Calculated properties

At the rev-vdW-DF2 level, SnReSe4 (P2/m, monoclinic) (at 1.5 GPa) shows a longest Re–X distance (X = first-shell neighbor) of 2.538 angstrom and a dilatation ΔV/V of -4.349 %.
At the PBE+D3(BJ) level, ordered ReS1.25Se0.75 (Pm, monoclinic) (-3% biaxial strain in the (001) plane) shows a longest Re–X distance (X = first-shell neighbor) of 2.961 angstrom and an out-of-plane strain normal to (001) of 2.205 %.
At the r²SCAN level, TaReSi (Ima2, orthorhombic) (+1% biaxial strain in the (100) plane) (remark: doubtful: a label or description may not fit the structure that was computed) shows a longest Re–X distance (X = first-shell neighbor) of 3.026 angstrom.
According to PBE, rhenium tetraboride (Immm, orthorhombic) has a longest Re–X distance (X = first-shell neighbor) of 2.304 angstrom.
At the PBE+D3(BJ) level, Mo3ReS8 (Imm2, orthorhombic) shows a longest Re–X distance (X = first-shell neighbor) of 2.404 angstrom.
According to r²SCAN, Re3B (Cmcm, orthorhombic) (-2.25% biaxial strain in the (001) plane) has a longest Re–X distance (X = first-shell neighbor) of 2.208 angstrom and an out-of-plane strain normal to (001) of 2.571 %.
According to PBE+D3(BJ), Re3S4Cl (P-1, triclinic) (+3% biaxial strain in the (001) plane) has a longest Re–X distance (X = first-shell neighbor) of 2.642 angstrom and an out-of-plane strain normal to (001) of -2.552 %.
According to PBE+D3(BJ), ordered WReS2Te0.5Se1.5 (Pm, monoclinic) (at 1 GPa) has a longest Re–X distance (X = first-shell neighbor) of 2.946 angstrom and a dilatation ΔV/V of -1.829 %.
According to PBEsol, W2Re (Fmmm, orthorhombic) (-1% biaxial strain in the (001) plane) has a longest Re–X distance (X = first-shell neighbor) of 2.706 angstrom and an out-of-plane strain normal to (001) of 0.877 %.
According to PBE, YRe2SiC (Cmcm, orthorhombic) (+2% biaxial strain in the (001) plane) has a longest Re–X distance (X = first-shell neighbor) of 1.957 angstrom and an out-of-plane strain normal to (001) of -1.943 %.
According to r²SCAN, MoReS2Te2 (Imm2, orthorhombic) has a longest Re–X distance (X = first-shell neighbor) of 2.353 angstrom.
At the PBE level, ReAl6 (Cmcm, orthorhombic) (+1.6% uniaxial strain along [100]) shows a longest Re–X distance (X = first-shell neighbor) of 2.707 angstrom.
According to PBE+D3(BJ), WReSe4 (Cm, monoclinic) (+0.8% biaxial strain in the (100) plane) has a longest Re–X distance (X = first-shell neighbor) of 2.541 angstrom and an out-of-plane strain normal to (100) of -0.622 %.